ordered In0.5Ga0.5BAs2 (Cm), at 10 GPa by HSE06 hybrid DFT => calculated VBM–CBM gap 0.7 eV
Be3CdS4 (P-43m) by MS-PBEl => calculated VBM–CBM gap 3.7 eV